Computed values

Formula & Symmetry & System & Method & Result \\
\hline
3R-CuRhO$_{2}$ & - & temperature: 300, doping: 21 & a constant relaxation time in r2SCAN & Seebeck coefficient with 10²¹ electrons per cm³ at 300 K from the bands alone -61 μV/K; Seebeck coefficient with 10²¹ holes per cm³ at 300 K from the bands alone 148 μV/K \\
DyGa$_{3}$Ge$_{3}$ & R3, rhombohedral & temperature: 300, doping: 21 & a constant relaxation time in r2SCAN & Seebeck coefficient with 10²¹ electrons per cm³ at 300 K from the bands alone -35 μV/K \\